Calculated properties

Mg2PtTe [#166] by r2SCAN meta-GGA => mass per unit volume 6.92 g cm⁻³, energy above the lowest-energy combination of other phases 451 meV atom⁻¹, cohesive energy of the solid 3.38 eV atom⁻¹, density of states at the Fermi level 0.24 per eV per atom
AuRhO2 [R-3m], (01-12) surface by r2SCAN meta-GGA => surface energy per unit area 1.17 J/m2
Cu(OH)Br [#14] by HSE06+D3 => calculated Eg 2.47 eV
Co2Zn3Sb4 [P21] by r2SCAN+rVV10 => mass per unit volume 7.95 g cm⁻³, energy above the lowest-energy combination of other phases 119 meV atom⁻¹, cohesive energy of the solid 2.91 eV atom⁻¹, density of states at the Fermi level 0.19 per eV per atom
CaY2HfSe6 [#5] by r2SCAN meta-GGA => total magnetic moment per atom 0.00 μB/atom
ZnPt3O4 [Cmmm] by r2SCAN meta-GGA => total magnetic moment per atom 0.00 μB/atom
Sc7N [#194] by r2SCAN meta-GGA (remark: the magnetic order is undecided) => total magnetic moment per atom 0.40 μB/atom
BaNiTiO4 [#42] by r2SCAN+U => total magnetic moment per atom 0.00 μB/atom
NiIn2O5 [#14] by r2SCAN+U => calculated Eg 1.21 eV
MoBe12 [#139] by r2SCAN meta-GGA => atomic volume 8.4 Å³/atom
Zr2WSe7 [P1] by r2SCAN+rVV10 => atomic volume 24.4 Å³/atom
TaSe2 [P-3m1], no spin by r2SCAN+rVV10 => mass per unit volume 8.42 g cm⁻³, cohesive energy of the solid 5.50 eV atom⁻¹, density of states at the Fermi level 0.368 per eV per atom; vs measured: TaSe2 (2H, P63/mmc): density = 8.669 g/cm³
Sr2MoO5 [P212121] by r2SCAN meta-GGA => atomic volume 13.8 Å³/atom
HgBeTe2 [#84] by r2SCAN+rVV10 => B0 12 GPa
MgMnTa2Se6 [#2] by r2SCAN+rVV10 => enthalpy of formation -0.99 eV atom⁻¹
NaCaOsSiO6 [P21] by HSE06 hybrid DFT => largest site-resolved magnetic moment 1.30 μB, Js 0.00 T, min(E_non-FM) − EFM -59 meV per magnetic atom
ZnAuF3 [#61] by r2SCAN meta-GGA => mass per unit volume 7.97 g cm⁻³, energy above the lowest-energy combination of other phases 57 meV atom⁻¹, cohesive energy of the solid 3.33 eV atom⁻¹
Ir2SiO6 [P42/mnm] by r2SCAN meta-GGA => mass per unit volume 9.69 g cm⁻³, energy above the lowest-energy combination of other phases 152 meV atom⁻¹, cohesive energy of the solid 5.48 eV atom⁻¹, density of states at the Fermi level 0.33 per eV per atom
Cu3VO5 [P2/m] by r2SCAN+U => atomic volume 10.5 Å³/atom
RbAl(SeO4)2 [P-3] by r2SCAN meta-GGA => total magnetic moment per atom 0.00 μB/atom
LiBa3Sc2InAs2O5 [I-4m2] by HSE06 hybrid DFT => calculated Eg 1.87 eV
Li3IrO3 [#136] by r2SCAN meta-GGA => enthalpy of formation -1.59 eV atom⁻¹
ordered CuGa0.5Al0.5S2 [#82] by r2SCAN meta-GGA => modulus of rigidity 39 GPa, modulus of elasticity in tension 101 GPa
FePdPt6 [#225] by r2SCAN meta-GGA => total magnetic moment per atom 0.73 μB/atom
W2GeSi3 [Pmma], (001) surface by r2SCAN meta-GGA => work function φ 4.40 eV
WRu3 [#194] by r2SCAN meta-GGA => total magnetic moment per atom 0.00 μB/atom
V2MoO8 [P21/m] by r2SCAN+rVV10 => enthalpy of formation -2.33 eV atom⁻¹
FePtSi2 [#11], double counting: fixed, bands: pbesol, kelvin: 600 by PBEsol+DMFT at 600 K with a fixed double counting => relative DMFT spectral weight of the magnetic ions at the poorer gap edge (taken as 0 for no gap or a gap set by a wide band) 0.00 %
Fe4Ge3O12 [#1] by r2SCAN+U => energy gain of the lowest magnetic state found (collinear or noncollinear) over the trial's own order 25.4 meV per magnetic atom, frozen-geometry noncollinear (NCL) energy gain 0.0 meV per magnetic atom, noncollinear stabilization energy relative to the most stable collinear configuration 0.0 meV per magnetic atom, noncoplanar energy gain ΔE vs. the lowest collinear or coplanar spin arrangement 0.0 meV per magnetic atom, stabilization energy of the lowest collinear or noncollinear state relative to the ferromagnet 166 meV per magnetic atom, net magnetization after relaxing the spin orientations 0.00 T
Zn3HfO5 [#29] by r2SCAN meta-GGA => calculated smallest direct gap 2.05 eV
RbB4CN3 [P-6m2], (0001) surface by r2SCAN+rVV10 => surface energy per unit area 0.29 J/m2
Ca3Pm3Tl2ON [#99] by r2SCAN+rVV10 => enthalpy of formation -1.33 eV atom⁻¹